Be3 Se4 Zn1 (P-43m, No. 215), holes; HSE06 with spin–orbit coupling; thermopower at room temperature for a doping level of 1e+18 cm⁻³: 501 uV/K; thermopower at room temperature for a doping level of 1e+19 cm⁻³: 306 uV/K; thermopower at room temperature for a doping level of 1e+20 cm⁻³: 133 uV/K; thermopower at room temperature for a doping level of 1e+21 cm⁻³: 44 uV/K
Cu2Ta4O11 (C2/c); r²SCAN (remark: without LO-TO splitting); top zone-centre optical mode: 907 cm-1
β1-NiZn (P4/mmm), electrons; r2SCAN with spin–orbit coupling (remark: The undoped crystal's own electrons and holes change the coefficient by 10 μV/K or more up to 10²¹ per cm³ at 300 K, up to 10²¹ at 600 K and up to 10²¹ at 900 K, and the second set's often at heavier doping and lower temperature too. Those values hang on the overlap, and on giving electrons and holes the same relaxation time); thermopower at room temperature for a doping level of 1e+18 cm⁻³: -3 uV/K; thermopower at room temperature for a doping level of 1e+19 cm⁻³: -3 uV/K; thermopower at room temperature for a doping level of 1e+20 cm⁻³: -3 uV/K; thermopower at room temperature for a doping level of 1e+21 cm⁻³: -3 uV/K
Na3 O5 Re1 (P3$_{1}$21, No. 152); r²SCAN (remark: without LO-TO splitting); top zone-centre optical mode: 893 cm-1